CoNiSn₂ (Pmm2, #25) / GGA-PBE / longest Co–X distance (X = first-shell neighbor) 3.051 Å
Fe₂CoPt (Amm2, #38), uniaxial strain ε = +3% along [001] / GGA-PBE / longest Co–X distance (X = first-shell neighbor) 2.736 Å / average Poisson strain -1.050 %
Co₃Ni₂Si₁₀ (Immm, #71) / GGA-PBE / longest Co–X distance (X = first-shell neighbor) 2.323 Å
CoPdSi₂ (P2₁, #4), -0.8% isotropic strain within the (001) plane / GGA-PBE / longest Co–X distance (X = first-shell neighbor) 2.893 Å / strain perpendicular to the (001) plane 1.110 %
FeCoB₂ (P2₁/m, #11), uniaxial strain ε = +1.5% along [001] / GGA-PBEsol / longest Co–X distance (X = first-shell neighbor) 2.122 Å / average Poisson strain -0.488 %
FeCoNi₂ (Pmm2, #25), -3% isotropic strain within the (001) plane / GGA-PBEsol / longest Co–X distance (X = first-shell neighbor) 2.476 Å / strain perpendicular to the (001) plane 3.330 %
Pt₂ZnCoO₄ (P2/m, #10), -3% isotropic strain within the (100) plane / GGA-PBEsol / longest Co–X distance (X = first-shell neighbor) 1.866 Å / strain perpendicular to the (100) plane 3.334 %
Fe₃Co₅ (Pmm2, #25), -1.6% isotropic strain within the (010) plane / GGA-PBEsol (remark: doubtful) / longest Co–X distance (X = first-shell neighbor) 2.433 Å / strain perpendicular to the (010) plane 0.773 %
CoFePt₂Ni₄ (Pmmm, #47), +0.8% isotropic strain within the (001) plane / DFT-LDA / longest Co–X distance (X = first-shell neighbor) 2.554 Å / strain perpendicular to the (001) plane -0.938 %
Co₂Cu₂Al (Imm2, #44), uniaxial strain ε = -0.5% along [100] / GGA-PBEsol / longest Co–X distance (X = first-shell neighbor) 2.718 Å
Mn₂CoNi (P2/m, #10), +2.4% isotropic strain within the (001) plane / GGA-PBEsol / longest Co–X distance (X = first-shell neighbor) 2.481 Å / strain perpendicular to the (001) plane -1.153 %
CoCu₃Al₃ (Imm2, #44), +2.25% isotropic strain within the (100) plane / GGA-PBEsol / longest Co–X distance (X = first-shell neighbor) 2.721 Å
CoNi₇Si₃Ge (Pm, #6), uniaxial strain ε = +2.4% along [001] / GGA-PBEsol / longest Co–X distance (X = first-shell neighbor) 2.669 Å / average Poisson strain -0.818 %
CoNi₃Si₈ (Pmmm, #47), under 5 GPa pressure / GGA-PBEsol / longest Co–X distance (X = first-shell neighbor) 2.289 Å / volumetric strain -2.832 %
CoNi₂CuAl₄ (Pmmm, #47), uniaxial strain ε = +1.5% along [001] / GGA-PBEsol / longest Co–X distance (X = first-shell neighbor) 2.476 Å
NbRuCo (Imma), -2% biaxial strain in the (100) plane / GGA-PBEsol / longest Co–X distance (X = first-shell neighbor) 2.439 Å / strain perpendicular to the (100) plane 1.841 %
FeCoPtNi (Pmmm, #47), uniaxial strain ε = -1.6% along [001] / GGA-PBEsol / longest Co–X distance (X = first-shell neighbor) 2.564 Å
CoFe (C2/m), +1.5% uniaxial strain along [010] / GGA-PBE / longest Co–X distance (X = first-shell neighbor) 2.473 Å / average Poisson strain -0.414 %
Ru2CoCu (Pmmm), -3% biaxial strain in the (001) plane / GGA-PBEsol (remark: doubtful) / longest Co–X distance (X = first-shell neighbor) 2.668 Å / strain perpendicular to the (001) plane 3.935 %
CoNiGeSi (Pmc2₁, #26), uniaxial strain ε = -1.5% along [100] / GGA-PBEsol / longest Co–X distance (X = first-shell neighbor) 2.369 Å / average Poisson strain 0.625 %
CoAgSi2 (Pmc21), -3% biaxial strain in the (100) plane / GGA-PBEsol / longest Co–X distance (X = first-shell neighbor) 2.398 Å / strain perpendicular to the (100) plane 4.554 %
Ru₄RhCo₃ (Pmm2, #25), +2% isotropic strain within the (001) plane / GGA-PBEsol / longest Co–X distance (X = first-shell neighbor) 2.688 Å / strain perpendicular to the (001) plane -1.371 %
Co₃NiSi₈ (Cmmm, #65) / GGA-PBEsol / longest Co–X distance (X = first-shell neighbor) 2.308 Å
Fe₂CoNiB₄ (Pm, #6), +2% isotropic strain within the (010) plane / GGA-PBEsol / longest Co–X distance (X = first-shell neighbor) 2.160 Å / strain perpendicular to the (010) plane -1.992 %